DFT results

SrAg$_2$In (Pnma, no. 62) | r²SCAN | average Sr Bader charge 1.39 e | average Ag Bader charge -0.65 e | average In Bader charge -0.09 e